compound  system  functional  remark  result
bixbyite indium oxide  Fᵢ, charge 0, spin 1/2, about C1 symmetry, nucleus: In with 6 O at 2.12 to 2.27 Å, 2.27 Å from the atom with the most spin  r²SCAN on HSE06 geometries  the isotropic part lacks core polarization  isotropic ¹¹⁵In hyperfine coupling a -62.7 MHz; axial ¹¹⁵In hyperfine coupling b (A∥ = a + 2b) -2.04 MHz
gas-phase reaction Pt(CH3)3Cp → Pt(CH3)Cp + C2H6  -  rev-vdW-DF2//PBE0-D3(BJ)  the same calculation in ωB97M-V missed its lab check on main-group barriers  activation enthalpy at 298 K (one step) 182.0 kJ/mol